DFT results

| Formula | Space group | Case | Functional | Remark | Result |
|---|---|---|---|---|---|
| monoclinic Sr$_{2}$Ru$_{3}$O$_{8}$ | C2/m | (110) face, 16.2 Å slab | PBEsol | doubtful | γ$_{surf}$ 0.81 J/m² |
| orthorhombic Ga$_{5}$AlP$_{2}$As$_{4}$ | Pmm2 | - | LDA | - | computed largest E$_{g}$ near the Fermi energy 0.868 eV; computed HOMO-LUMO gap 0.868 eV |